Simulation summary

Li4CaSn4Te7 [P3m1, trigonal] | r2SCAN+rVV10 | average volume per atom 28.5 Å³ per atom
Sc2InH2 [I4/mmm, tetragonal] | r2SCAN | bulk resistivity at room temperature 20.5 micro-ohm cm
Cs2Br3Cl3 [P21/m] | r2SCAN+rVV10 | average volume per atom 34.6 Å³ per atom
SrSc2Te4 [P2/m] | r2SCAN with spin-orbit coupling | electronic band gap Eg at the r²SCAN+SOC level 0.30 eV
RbTlS2 [I4/mcm, tetragonal], carriers: electrons | PBEsol, with HSE06's band energies | share of electron resistivity from LA and TA phonon scattering (nearest 5%) 0.0 % | electron density-of-states effective mass (HSE06) 0.35 m_0
Pb2ZnF6 [I4/mmm, tetragonal] | r2SCAN | volumetric mass density 7.97 g/cm^3 | formation energy ΔEcp relative to the most competing phases 15 meV atom⁻¹ | cohesive energy 3.94 eV/atom
ordered PtHg0.5Cd0.5 [P4/mmm, tetragonal] | r2SCAN | volumetric mass density 16.90 g/cm^3 | formation energy ΔEcp relative to the most competing phases 42 meV atom⁻¹ | cohesive energy 3.45 eV/atom | density of states at the Fermi energy 0.27 per eV per atom
tetragonal scheelite BiVO4 | r2SCAN+rVV10 | pressure dependence of the mean index of refraction d⟨n⟩/dP 6.29 10⁻³ per GPa | stress-optical constant C_max 21.11 per TPa | maximum acousto-optical figure of merit n⁶p²/(ρv³) for longitudinal sound waves 7.40 10⁻¹⁵ s³/kg | maximum Brillouin figure of merit n⁷p²/(ρv) 536.5 10⁻⁹ m² s/kg